Simulation summary

Q: What does DFT-r2SCAN give for CaPtAu in Imma?
A: The absorption of a small sphere in water (400 to 700 nm) is 20 μm²/μm³ and the absorption of a small sphere in water (700 to 1350 nm) is 4.5 μm²/μm³.

Task: estimate the DFT-r2SCAN result for Zr6VZn5 in Cmmm.
Answer: calculated band gap 0.0 eV

Q: What does DFT-r2SCAN give for La2PdGa3Al4 in P-4m2?
A: The mean Bader charge (La) is 1.42 e, the mean Bader charge (Pd) is -1.94 e, the mean Bader charge (Ga) is -1.75 e and the mean Bader charge (Al) is 1.09 e.

Task: estimate the DFT-r2SCAN result for Ba3Rh2In3 in Cmcm.
Answer: colour CIELAB (L*) 79, colour CIELAB (a*) 0.00, colour CIELAB (b*) 2 and colour CIELAB (C*) 2